{"formula": "CsV2F7", "sg": "C2/c", "xc": "PBE+U", "energy of formation [eV per atom]": -3.23}
{"formula": "NiFeGe", "sg": "P63/mmc", "xc": "PBEsol", "remark": "not the ground state", "energy of formation [eV per atom]": -0.21}